Calculated properties

V10Os [C2/m] | DFT-HSE06 | density of states within about 0.4 eV of the Fermi level: 0.904 states/eV per atom
Ir2Rh4Al3Ga3 [Pmmm], +2.4% uniaxial strain along [100] | DFT-HSE06 (remark: doubtful: the average over energy may be far from the value at the Fermi level itself, and can even change the other way) | density of states within about 0.4 eV of the Fermi level: 0.238 states/eV per atom
AgCd5 [I4/mcm, tetragonal] | DFT-r2SCAN | density of states within about 0.4 eV of the Fermi level: 0.300 states/eV per atom
MnZn6 [Cmmm, orthorhombic] | DFT-r2SCAN | density of states within about 0.4 eV of the Fermi level: 0.365 states/eV per atom | spin polarisation near the Fermi level: -36.93 % | largest spin moment on one atom: 3.298 μB